Calculations on the gas-phase reaction SiI4 + HF → SiFI3 + HI with transition-state theory on ωB97M(2)//PBE0-D3(BJ) (remark: not checked against measurements; the barrier from the reactants' complex may be much higher) yield a log10 of the rate per molecule in s⁻¹ at a co-reactant partial pressure of 100 Pa and 200 °C of -10.6, a log10 of the rate per molecule in s⁻¹ at a co-reactant partial pressure of 100 Pa and 300 °C of -8.1 and a log10 of the rate per molecule in s⁻¹ at a co-reactant partial pressure of 100 Pa and 400 °C of -6.3.